DFT results

According to MACE-MPA-0 (machine-learned potential), neutral V_Se (6-fold site) in a sheet of Se₃Y₂ (35-atom cell, Y-rich) has a formation enthalpy of 1.08 eV.
At the LDA level, neutral V_Hf in HfO₄Sn (Cmmm) (24-atom cell, from the pure elements) shows a formation enthalpy of 18.31 eV.
At the SCAN level, a neutral Ge vacancy (next to 1 Ge and 3 Si) in Ge3Si (P63mc) (32-atom cell, Ge-rich) (remark: doubtful: it includes the strain energy of another functional's geometry) shows a formation enthalpy of 3.49 eV.
At the PET-OMat-S (machine-learned potential) level, a neutral N interstitial in Cs2CuF6 (Fm-3m) (36-atom cell, from the pure elements) shows a formation enthalpy of 0.53 eV.
At the optB86b-vdW level, neutral V_C in CHf (I4/mmm) (under +1% of biaxial strain in the (001) plane, 32-atom cell, Hf-rich) (remark: doubtful: it includes the strain energy of another functional's geometry) shows a formation enthalpy of -0.54 eV.
According to LAK, neutral V_C (2-fold site) in rhombohedral B₄C (60-atom cell, C-rich) (remark: doubtful: it includes the strain energy of another functional's geometry) has a formation enthalpy of 0.13 eV.
According to SevenNet-l3i5 (machine-learned potential), neutral V_P (site 3 of 5) in ordered In₀.₈Al₀.₂P (Cm) (30-atom cell, from the pure elements) has a formation enthalpy of 1.96 eV.
According to r2SCAN, neutral V_N (site 3 of 5) in ordered In₀.₄Ga₀.₆N (Cm) (30-atom cell, from the pure elements) has a formation enthalpy of 1.50 eV.